First-principles data

Formula & Space group & System & Theory & Remark & Result \\
\hline
SnGe7 & P-43m & neutral Sn-site vacancy, 32-atom supercell & DFT-PBE & - & N(E) within ~0.4 eV of E_F 0.261 states/eV per atom \\
TiZrSi2 & P21/m & - & DFT (LDA) & - & N(E) within ~0.4 eV of E_F 0.368 states/eV per atom \\
In2AgNa3 & Fd-3m & neutral Na on the In site, 24-atom supercell & DFT-PBE & - & N(E) within ~0.4 eV of E_F 0.365 states/eV per atom \\
Si2CGe & P3m1 & neutral Ge-site vacancy (site 3 of 3), 36-atom supercell & SCAN & - & N(E) within ~0.4 eV of E_F 0.157 states/eV per atom \\
Sn2Ag & Fm-3m & - & DFT-PBE & - & N(E) within ~0.4 eV of E_F 0.495 states/eV per atom \\
rocksalt zirconium mononitride & - & F on the N site, 1 in every 16 substituted & DFT (LDA) & - & N(E) within ~0.4 eV of E_F 0.330 states/eV per atom \\
Hf4C3N & Pm-3m & - & LAK & - & N(E) within ~0.4 eV of E_F 0.151 states/eV per atom \\
CuSi2P3 & P3m1 & neutral Cu-site vacancy, 24-atom supercell & DFT-PBE & - & N(E) within ~0.4 eV of E_F 0.367 states/eV per atom \\
HfTiCN & R3m & - & DFT-PBE & - & N(E) within ~0.4 eV of E_F 0.300 states/eV per atom \\
Al2W3Ta3 & R32 & - & DFT-PBEsol & doubtful & N(E) within ~0.4 eV of E_F 0.739 states/eV per atom \\
TiZrHfN3 & P3m1 & neutral Zr-site vacancy, 24-atom supercell & optB88-vdW & - & N(E) within ~0.4 eV of E_F 0.322 states/eV per atom \\
Zr2TiN3 & I4/mmm & - & DFT-PBE & - & N(E) within ~0.4 eV of E_F 0.397 states/eV per atom \\
strontium subnitride & R-3m & - & DFT-PBEsol & - & N(E) within ~0.4 eV of E_F 0.335 states/eV per atom \\
KCuF3 & Pm-3m & Au substituting for Cu, 14.3% Au & revPBE+D3(BJ) & - & N(E) within ~0.4 eV of E_F 0.311 states/eV per atom \\
Pt3S2Se4 & P3m1 & Cl on the S site (site 1 of 2), 1 in every 8 substituted & r2SCAN+D3(BJ) & - & N(E) within ~0.4 eV of E_F 0.199 states/eV per atom \\
hP12-tungsten diboride & - & neutral interstitial B, 48-atom supercell & DFT-PBE & - & N(E) within ~0.4 eV of E_F 0.274 states/eV per atom \\
Nb4AsP3 & Pmm2 & Zr substituting for Nb (site 3 of 4), under -2% of biaxial strain in the (001) plane ({001} on the underlying tetragonal axes), 25% Zr & WC & - & N(E) within ~0.4 eV of E_F 0.521 states/eV per atom \\
TiSi2 & C2/c & Ge substituting for Si (12-fold site), 1 in 20 & DFT-PBEsol & - & N(E) within ~0.4 eV of E_F 0.286 states/eV per atom \\
GeSi4C & P3m1 & neutral Si vacancy (site 2 of 4), 24-atom cell & revPBE & - & N(E) within ~0.4 eV of E_F 0.170 states/eV per atom \\
orthorhombic nickel germanide & Pnma & (010) face, 5.1 Å thin film & DFT-PBE & - & N(E) within ~0.4 eV of E_F 0.575 states/eV per atom \\
TiNbSr2O6 & P4/mmm & - & DFT-PBE & - & N(E) within ~0.4 eV of E_F 0.211 states/eV per atom \\
fcc magnesium metal & - & - & PBEsol+D3(BJ) & - & N(E) within ~0.4 eV of E_F 0.466 states/eV per atom \\
B2 PdCu & Pm-3m & Co substituting for Cu, 1 in 16 & DFT-PBEsol & - & N(E) within ~0.4 eV of E_F 0.737 states/eV per atom; DOS spin polarization near E_F -22.60 %; total spin moment m_s of the cell 3.683 Bohr magnetons; largest single-site spin moment (m_max) 2.268 Bohr magnetons \\
Ge7C & P-43m & - & LAK & - & N(E) within ~0.4 eV of E_F 0.072 states/eV per atom \\